Simulation summary

| crystal | case | theory | remark | result |
|---|---|---|---|---|
| bare Ge(100) with asymmetric dimers in a p(2×2) arrangement | reaction Ta(NMe2)5 → Ta(NMe2)4* + NMe2* (dissociative adsorption), 1.28 nm² supercell | RPBE//r2SCAN+rVV10 | not checked against measurements | adsorption energy of the reactant before it reacts (negative values mean binding) 0.97 eV; E(product) − E(separated reactants) 0.43 eV; reaction energy at the most stable site found, from separated reactants to product 0.67 eV |
| Si(110), with one H on each top Si atom | etch step (*Si)(*SiH)2SiH + I(g) → (*Si)(*SiH)2Si• + HI(g) (I• taking H), 1.25 nm² cell | HSE06-D3(BJ)//r2SCAN+rVV10 | not checked against measurements; without the halogen atom's spin-orbit coupling | ΔE_ads prior to reaction (< 0 when bound) -0.55 eV; reaction energy from separated reactants to separated products 0.03 eV |
| α-cristobalite SiO2(101) with a single-silanol density of 4.9 nm⁻² | reaction O-WCl5* + NH3 → O-WCl4(NH2)* + HCl (co-reactant's ligand exchange; following O-H* + WCl6 → O-WCl5* + HCl; the grafted W is bonded to one O of the surface), cell area 1.63 nm² | r2SCAN+rVV10 | not checked against measurements | ΔE_ads of the pre-reaction complex (negative when bound) -0.70 eV; reaction energy from separated reactants to separated products -0.10 eV; relative energy of the adsorbed product state before desorption (separated reactants = 0) -0.37 eV; ΔE for desorption of the volatile product 0.27 eV |
| alpha-AlF3 (01-12), 5-fold coordinated site | ligand transfer F* + AlCl(CH3)2 → Cl* + AlF(CH3)2, which hands Cl to a top Al atom (originally bonded to 5 F; already with 2 Cl in place of as many F), 1.92 nm² supercell | ωB97M-V//r2SCAN+rVV10 | not checked against measurements | ΔE_ads before reaction (negative if bound) -2.19 eV |